crystal, system, functional, remark, "log k (base 10, k in s⁻¹) for the surface reaction from the adsorbed state at 250 °C"
amorphous SiO2 with 4.1 OH per nm², "reaction O-H* + Ru(tmm)(CO)3 → O-Ru(CO)3(tmm·H)* (Ru(tmm)(CO)3 = tricarbonyl(trimethylenemethane)ruthenium) at a full inhibitor layer of butanoic acid (bound by nPrCOOH + OH* → C4H7O2* + H2O; 3.4 per nm²), 1.45 nm² cell, gas at 10 Pa", transition-state theory on ωB97M-V//r²SCAN+rVV10, not checked against measurements; an unconfirmed saddle; one patch of a glass that a learned potential made; the slab has a lower form; with estimated vibrations, -4.4